Calculated properties

Calculations on Bi₂Si₂O₇ (C2/m) with r²SCAN shifted to the HSE06 gap yield a refractive index at 589 nm at 5° to the c axis of 1.97, a refractive index along the b axis at 589 nm of 2.03 and a refractive index (589 nm, nearly ⊥ bc plane) of 2.06.
With r²SCAN shifted to the HSE06 gap+SOC, we obtain for defect chalcopyrite CdIn₂Te₄ a n⊥c (λ = 589 nm) of 3.41 and a refractive index at 589 nm for light polarized along c of 3.42.
With r²SCAN shifted to the HSE06 gap, we obtain for BaZnNpO5 (C2/c) a refractive index at 589 nm at 17° to the c axis of 2.00, a refractive index along the b axis at 589 nm of 2.07 and a n (λ = 589 nm, E at 41° to a) of 2.10.
Calculations on Pr2SnS5 (Pbam) with r²SCAN shifted to the HSE06 gap yield a refractive index for 589 nm light polarised parallel to the a-axis of 3.23, a refractive index along the b axis at 589 nm of 3.03 and a refractive index at 589 nm for light polarized along c of 3.05.
Calculations on Ag₂CdSiTeS₃ (Cm) with r²SCAN shifted to the HSE06 gap yield a refractive index along the b axis at 589 nm of 2.64, a refractive index at 589 nm at 3° to the c axis of 2.78 and a refractive index (589 nm, nearly ⊥ bc plane) of 2.91.
With r²SCAN+U shifted to the HSE06 gap, we obtain for Pb₈MnFe₂F₂₄ (P2₁/c) a refractive index at 589 nm at 40° to the c axis of 1.79, a n (λ = 589 nm, E at 25° to a) of 1.84 and a refractive index along the b axis at 589 nm of 1.84.
With r²SCAN+U shifted to the HSE06 gap, we obtain for K3UCl7 (Cm) a refractive index for 589 nm light polarised parallel to the a-axis of 1.65, an index of refraction at 589 nm for light polarized perpendicular to the ab-plane of 1.68 and a refractive index along the b axis at 589 nm of 1.68.
With r²SCAN+rVV10 shifted to the HSE06 gap, we obtain for Rb₆CaBr₈ (R-3) a n⊥c (λ = 589 nm) of 1.67 and a refractive index at 589 nm for light polarized along c of 1.68.
With r²SCAN+U shifted to the HSE06 gap, we obtain for YWO₄ (Cmmm) a refractive index for 589 nm light polarised parallel to the a-axis of 2.45, a refractive index along the b axis at 589 nm of 2.10 and a refractive index at 589 nm for light polarized along c of 2.36.
Calculations on RbTlCu₂Br₄ (I222) with r²SCAN+rVV10 shifted to the HSE06 gap yield a refractive index for 589 nm light polarised parallel to the a-axis of 2.05, a refractive index along the b axis at 589 nm of 2.02 and a refractive index at 589 nm for light polarized along c of 2.04.
With r²SCAN+rVV10 shifted to the HSE06 gap, we obtain for CuAlP₂S₆ (R3) a n⊥c (λ = 589 nm) of 2.80 and a refractive index at 589 nm for light polarized along c of 2.28.
With r²SCAN+rVV10 shifted to the HSE06 gap, we obtain for C9H9ClN4O (P-1) a n (λ = 589 nm, E at 30° to a) of 1.53, a refractive index at 589 nm at 20° to the c axis of 1.89 and a refractive index at 589 nm in a direction 22° from the b axis of 2.08.